First-principles data

crystal; space group; functional; remark; result
In0.125Ga0.875As/Al0.1875Ga0.8125As0.75Sb0.25 on GaAs(001); -; HSE06+SOC; -; "barrier height for electrons going from In0.125Ga0.875As to Al0.1875Ga0.8125As0.75Sb0.25 0.326 eV; barrier height for holes going from In0.125Ga0.875As to Al0.1875Ga0.8125As0.75Sb0.25 -0.225 eV; calculated Eg(In0.125Ga0.875As) 1.09 eV; calculated Eg(Al0.1875Ga0.8125As0.75Sb0.25) 1.19 eV"
tetragonal HfSiS(001) deposited on rhombohedral GeTe(11-20); -; r²SCAN+rVV10; this method failed a lab check: work of separation; work of separation (WoS) 0.346 J/m^2
Ti6InSb; Amm2; r²SCAN; -; magnetization M 0.00 μB per atom
rhombohedral CaMgC2O6(10-11)/monoclinic TaON(100) heterojunction; -; r²SCAN+rVV10 with HSE06 band edges; -; "barrier height for holes going from CaMgC2O6 to TaON -1.61 eV; barrier height for electrons going from TaON to CaMgC2O6 2.51 eV"
tetragonal PbTiO3(100) contacted by C11b TaNi2(112); -; r²SCAN+rVV10 with HSE06 band edges; this method failed a lab check: a barrier's change between two metals on one substrate; "Schottky barrier height for electrons 0.450 eV; Schottky barrier height for holes 2.41 eV"
orthorhombic PdSe2(001) contacted by hexagonal TiB2(10-12); -; r²SCAN+rVV10 with HSE06 band edges; this method failed a lab check: a barrier's change between two metals on one substrate; Schottky barrier height for holes 0.235 eV
P63mc InN(0001)A on P-31m InSiTe3(0001); -; r²SCAN+rVV10; -; "work of separation (WoS) 1.41 J/m^2; shortest film–substrate distance 1.69 Å"
rhombohedral MgPdF6(0001)/quartz-type AlAsO4(0001) heterojunction; -; r²SCAN+rVV10 with HSE06 band edges; -; "barrier height for holes going from MgPdF6 to AlAsO4 -2.10 eV; barrier height for electrons going from AlAsO4 to MgPdF6 -4.10 eV"
face-centered cubic Au(111) deposited on hexagonal Sc2O2S(0001); -; r²SCAN+rVV10; -; "shortest film–substrate distance 2.53 Å; interface dipole barrier 0.842 eV"
Pd(111) in contact with anatase-type TiO2(101); -; r²SCAN+rVV10; this method failed a lab check: a work of adhesion's change between two substrates; "interfacial cleavage energy 0.930 J/m^2; metal–substrate work of adhesion Wa (not exceeding 2σ_metal) 0.933 J/m^2; wetting angle 120 degrees"
Sr0.5Ca0.5ZrO3/Ca0.5Pb0.5ZrO3 heterostructure, coherently strained to (001)-oriented KTaO3; -; a dielectric-dependent hybrid+SOC; this method failed a lab check: barrier for electrons; barrier height for electrons going from Sr0.5Ca0.5ZrO3 to Ca0.5Pb0.5ZrO3 -0.149 eV
DyCu2Al5; Immm; r²SCAN; -; "calculated density 5.30 g/cc; E_compound − E_competing phases 17 meV/atom; DOS(EF) 0.27 per eV per atom"